DFT results

MoNi8 (I4/mmm) by PBEsol → E_form -0.1 eV/atom
RbCoS2 (R-3m, no. 166) by PET-OMat-S (machine-learned potential) → E_form -0.6 eV/atom
Ag3In2 (P-3m1, no. 164) by MS0 → E_form -0.1 eV/atom
Sr4Li4AsPBi2 (P-6m2, no. 187) by PET-MAD-S 1.6 (machine-learned potential) → E_form -1.1 eV/atom
SrPd3B (Imma, no. 74) by r²SCAN → E_form -0.5 eV/atom
ordered Ge0.75Sn0.25C (Pm, no. 6) by HSE06 (remark: doubtful: it includes the strain energy of another functional's geometry) → E_form 1.0 eV/atom
Pt5Ru2Al7 (Cmmm, no. 65) by PET-OMat-S (machine-learned potential) → E_form -0.9 eV/atom
LiTmS2 (R-3m, no. 166) by PBEsol → E_form -1.7 eV/atom
Ta2Al3Ti2 (R-3m) by OFR2 → E_form -0.1 eV/atom
EuAgSF (P4/nmm, no. 129) by r²SCAN (remark: doubtful: it includes the strain energy of another functional's geometry) → E_form -2.2 eV/atom
RaIrPtO6 (P-31c, no. 163) by GAM (remark: doubtful) → E_form -0.9 eV/atom
L12-ordered Au3Cu by WC → E_form 0.0 eV/atom; vs experiment: Au3Cu (phase not stated): formation enthalpy = -16.1 kJ/mol, or -0.0417 eV/atom (298 K)
Hf3TiBi2As2 (P-6m2, no. 187) by WC (remark: doubtful: it includes the strain energy of another functional's geometry) → E_form -0.6 eV/atom
Fe7Al2 (P-3m1) by r²SCAN (remark: doubtful: it includes the strain energy of another functional's geometry) → E_form -0.1 eV/atom
Mn2RuC6As6 (P-31m) by r²SCAN (remark: not the ground state) → E_form 1.2 eV/atom
Pd5Ag2Te (I4mm, no. 107) by PBEsol → E_form -0.1 eV/atom